Computed values

MnPd₂Au in P4/mmm, #123, neutral hydrogen interstitial defect, 32-atom cell, chemical potentials of the pure elements by PBEsol => formation energy 0.04 eV
CoFe in P6̄m2, #187, neutral iron vacancy defect, 36-site supercell, μ_Co at the Co-rich limit by SevenNet-0 (machine-learned potential) => formation energy 1.32 eV